Compound; System; Functional; Remark; Result
bare Si(100), with buckled dimers (p(2×2)); Si atom (bonded to 3 Cl and Si, and to Si of the surface) of intact adsorbed Si2Cl6, coverage 0.85 per nm²; PBEsol ΔSCF on r²SCAN+rVV10 geometries; "its lab check passed, but had no case like this; at best metastable, as a reacted form is lower"; "Si 2p3/2 XPS peak position on a binding-energy scale zeroed at the adsorbate-free surface's vacuum level and calibrated with one measured line 106.64 eV; ΔBE(Si 2p3/2) vs. the substrate peak 2.30 eV"
clean β-Si3N4(0001) surface; "surface Si atom (bonded to 3 N, and to O of the adsorbate; 0.3 Å below the adsorbate-free surface's top heavy atom) beside reacted acetic acid (split into C2H3O (on N and Si) and OH (on Si)), adsorbed at an areal density of 0.67/nm²"; PBEsol ΔSCF on r²SCAN+rVV10 geometries; "its lab check passed, but had no case like this; the surface is metastable, as it has a lower form; other products may be lower"; "Si 2p3/2 XPS peak position on a binding-energy scale zeroed at the adsorbate-free surface's vacuum level and calibrated with one measured line 106.97 eV; ΔBE(Si 2p3/2) vs. the substrate peak 0.25 eV"
low-cristobalite SiO2 (101) facet terminated by single silanols at 4.9/nm²; "Si atom (in Cl4HOSi2; bonded to O, Cl and Si, and to O of the surface) of the adsorbed product of the step O-Si(SiCl3)Cl2* + H2O → O-Si(SiCl3)Cl(OH)* + HCl (earlier: Si2Cl6 binds at O-H and loses Cl as HCl; SiCl3 = trichlorosilyl), adsorbed at an areal density of 0.61/nm²"; r²SCAN ΔSCF on r²SCAN+rVV10 geometries; "its lab check passed, but had no case like this; the product may have lower forms"; "Si 2p3/2 XPS peak position on a binding-energy scale zeroed at the adsorbate-free surface's vacuum level and calibrated with one measured line 108.32 eV; ΔBE(Si 2p3/2) vs. the substrate peak -0.32 eV; initial-state contribution to the substrate-referenced silicon 2p3/2 binding-energy shift 0.20 eV; ΔBE_final(Si 2p3/2) vs. substrate peak -0.52 eV"
clean Si-Co-Si trilayer-terminated CoSi2(111); "surface Si atom (bonded to 3 Co and 3 Si, and to O of the adsorbate; 0.1 Å below the adsorbate-free surface's top heavy atom) beside reacted CF3COOH (split into OH (on Co and Si) and C2F3O (on Co and Si)), adsorbed at an areal density of 0.91/nm²"; PBEsol ΔSCF on r²SCAN+rVV10 geometries; "its lab check passed, but had no case like this; other products may be lower"; "Si 2p3/2 XPS peak position on a Fermi-referenced binding-energy scale calibrated with one measured line 99.89 eV; ΔBE(Si 2p3/2) vs. the substrate peak 0.31 eV"
bare (010) surface of NiSi (space group Pnma, b < a and b < c); "surface Si atom (bonded to 4 Ni and Si, and to Si of the adsorbate; 0.1 Å above the adsorbate-free surface's top heavy atom) beside intact adsorbed SiH3, adsorbed at an areal density of 0.89/nm²"; r²SCAN ΔSCF on r²SCAN+rVV10 geometries; "its lab check passed, but had no case like this; the thin slab distorts; the surface is metastable, as it has a lower form; at best metastable, as a reacted form is lower"; "Si 2p3/2 XPS peak position on a Fermi-referenced binding-energy scale calibrated with one measured line 99.24 eV; ΔBE(Si 2p3/2) vs. the substrate peak -0.33 eV; initial-state contribution to the substrate-referenced silicon 2p3/2 binding-energy shift -0.26 eV; ΔBE_final(Si 2p3/2) vs. substrate peak -0.07 eV"
bare, unpassivated amorphous InGaZnO4; Si atom (bonded to 2 H and 2 Cl) of intact adsorbed SiH2Cl2, adsorbed at an areal density of 0.86/nm²; PBEsol ΔSCF on r²SCAN+rVV10 geometries; "its lab check passed, but had no case like this; one small patch, and a learned potential made the glass; at best metastable, as a reacted form is lower"; Si 2p3/2 XPS peak position on a binding-energy scale zeroed at the adsorbate-free surface's vacuum level and calibrated with one measured line 108.69 eV
Si0.5Ge0.5(100)-(2×1), with one H on each dimer atom; "surface Si atom (bonded to H, Si and Ge, and to C of the adsorbate; level with the adsorbate-free surface's top heavy atom) beside reacted hexafluorobutadiene (inserted into a surface Ge-Si bond), coverage 0.82 per nm²"; PBEsol ΔSCF on r²SCAN+rVV10 geometries; "its lab check passed, but had no case like this; one random arrangement of the alloy; other products may be lower"; "Si 2p3/2 XPS peak position on a binding-energy scale zeroed at the adsorbate-free surface's vacuum level and calibrated with one measured line 104.54 eV; ΔBE(Si 2p3/2) vs. the substrate peak 0.46 eV"